Within r²SCAN, tetragonal ZrCu₆Si₂ in P4/mmm, tetragonal is found to have a resistivity times mean free path along worst axis of 13.5 ×10⁻¹⁶ Ω m².
tetragonal Cu₄AgZn₅ in P4/mmm, tetragonal was studied in r²SCAN, where its mean Bader basin volume (Cu) equals 12.8 Å³, its mean Bader basin volume (Ag) equals 17.4 Å³ and its mean Bader basin volume (Zn) equals 12.4 Å³.